Simulation summary

bilayer of GaSe-type GaInS2 (S-Ga-In-S from the bottom) on SnS2 with its upper layer shifted 5/6 of the cell's long diagonal from AbC CbbC stacking, sites lettered from the bottom, anions in capitals, strained to a common lattice, AbC AccA is at 1/3 | r2SCAN+rVV10 (remark: not checked against measurements) | energy relative to AbC AccA stacking: 47.80 meV per unit cell | interlayer distance between facing atomic planes: 3.507 Å | ΔV (top vacuum − bottom vacuum): -415.7 mV
m-ZrO2, As_O, on the O site with 3 Zr neighbours at a mean 2.09 Å, net spin 1 μB at charge +6 and 0 μB at charge +5, in a metastable form at charge +6 | HSE (remark: it has rearranged away from the named sites; one charge is never the lowest (negative U); an unsure charge correction; such values missed their lab check) | ħω_eff, charge state q = +6, along the +6/+5 configuration coordinate: 37 meV | E(q = +5, Req of q = +6) − E(q = +5, Req of q = +5): 1.31 eV | mean number of phonons emitted (Huang–Rhys factor) on relaxing in charge state +5 from the charge +6 geometry: 30 | ħω_eff, charge state q = +5, along the +6/+5 configuration coordinate: 39 meV | photoluminescence linewidth at 0 K for recombination of a conduction-band electron with the defect in charge state +6: 0.61 eV
cubic CoSi [P213, no. 198], B20 structure, in shear on (001) along [110], other stresses relaxed | r²SCAN | strain perpendicular to the slip plane at a shear strain of 1.4%: 0.0 % | strain perpendicular to the slip plane at a shear strain of 3.5%: 0.1 % | strain perpendicular to the slip plane at a shear strain of 7%: 0.3 % | strain perpendicular to the slip plane at a shear strain of 10.5%: 0.7 % | strain perpendicular to the slip plane at a shear strain of 14%: 1.3 % | strain perpendicular to the slip plane at a shear strain of 17.5%: 2.0 %
bare Ru(0001) surface, band of the C-C stretch of CH bonded to two C and Co (mixed with the bend of CH bonded to two C and Co; the higher in wavenumber of 2 such; 2 modes per cell) at the reacting site after the step CoCp(CO)2 → Co(C5H5)(CO)* + CO*, 1.0 nm² cell | rev-vdW-DF2 (remark: not checked against measurements; the product may have lower forms) | IIR per cell (E ⊥ surface): 0.0 km/mol